Simulation summary

When the etch step (*O)SiF3 + Cl2(g) → *OCl + SiClF3(g) (Cl2 breaking the last Si-O back bond; once the site has reacted with 1 HF) on α-quartz SiO2(0001) carrying 9.7 F per nm² (surface unit cell of 1.44 nm²) is calculated with RPBE//r2SCAN+rVV10 (remark: r2SCAN+rVV10 missed its lab check on barriers; a lower path may exist), the reaction barrier with respect to the adsorbed reactant is 2.76 eV, the transition-state energy relative to the separated reactants is 2.89 eV, the E_a,rev (from the adsorbed products) is 1.51 eV and the overall barrier including desorption (largest rise from any state to a later one) is 2.89 eV.